Calculated properties

| Compound | Theory | Remark | Segregation energy from its most stable site in bulk Cu (negative if bound) [eV] |
|---|---|---|---|
| Mn diffusion along the Σ19 (331)[1-10] symmetric tilt grain boundary in fcc Cu | r²SCAN | this method missed its lab check | -0.22 |